PBEsol+DMFT predicts that Rb3NbSe4 (No. 217) has a largest long-lived d-shell local moment in the paramagnetic state of 0.026 μB and a largest instantaneous d-shell magnetic moment of 1.663 μB.

PBEsol+DMFT gives Nb6C3N (No. 146) a largest long-lived d-shell local moment in the paramagnetic state of 0.085 μB, a largest instantaneous d-shell magnetic moment of 1.677 μB and an effective mass enhancement of 1.083.

PBEsol+DMFT predicts that Heusler MnCo2Sn (+3% biaxial strain in the (001) plane, other dimensions held) has a largest long-lived d-shell local moment in the paramagnetic state of 3.651 μB and a largest instantaneous d-shell magnetic moment of 3.785 μB.

PBEsol+DMFT predicts that L12 Pd3Sn (No. 221) (+0.75% biaxial strain in the (111) plane) has a largest long-lived d-shell local moment in the paramagnetic state of 0.000 μB, a largest instantaneous d-shell magnetic moment of 0.674 μB and an effective mass enhancement of 1.028.

PBEsol+DMFT predicts that SrRu2GeAs (I4mm) has a largest long-lived d-shell local moment in the paramagnetic state of 0.101 μB, a largest instantaneous d-shell magnetic moment of 1.439 μB and an effective mass enhancement of 1.128.

PBEsol+DMFT gives Sc3RhZn2 (No. 123) a largest long-lived d-shell local moment in the paramagnetic state of 0.076 μB, a largest instantaneous d-shell magnetic moment of 1.187 μB and an effective mass enhancement of 1.019.

PBEsol+DMFT predicts that C16 Zr2Ni (No. 140) has a largest long-lived d-shell local moment in the paramagnetic state of 0.032 μB, a largest instantaneous d-shell magnetic moment of 1.039 μB and an effective mass enhancement of 1.049.

PBEsol+DMFT predicts that V2Ir3Ga (P4/mmm) has a largest long-lived d-shell local moment in the paramagnetic state of 0.315 μB, a largest instantaneous d-shell magnetic moment of 1.859 μB and an effective mass enhancement of 1.253.

PBEsol+DMFT gives TiFeB2 (No. 38) a largest long-lived d-shell local moment in the paramagnetic state of 1.089 μB, a largest instantaneous d-shell magnetic moment of 1.969 μB and an effective mass enhancement of 2.804.

PBEsol+DMFT gives L10 PtPd a largest long-lived d-shell local moment in the paramagnetic state of 0.063 μB, a largest instantaneous d-shell magnetic moment of 0.797 μB and an effective mass enhancement of 1.053.

PBEsol+DMFT predicts that TiNbCr4 (No. 216) has a largest long-lived d-shell local moment in the paramagnetic state of 0.163 μB, a largest instantaneous d-shell magnetic moment of 1.995 μB and an effective mass enhancement of 1.238.

PBEsol+DMFT gives VReS3Te (No. 156) (on the lattice of MoReS3Te) a largest long-lived d-shell local moment in the paramagnetic state of 0.470 μB, a largest instantaneous d-shell magnetic moment of 1.827 μB and an effective mass enhancement of 1.203.